Formula  Space group  Method  Result
rhombohedral GaPd₆Sc₂  R3̄m  DFT-r2SCAN  number of electrons in occupied 4p states per Ga atom 2.3; band center ε_4p − EF of occupied Ga states -3.66 eV
orthorhombic Bi₂RuSc₈  Immm  DFT-r2SCAN  number of electrons in occupied 6p states per Bi atom 3.9; band center ε_6p − EF of occupied Bi states -3.65 eV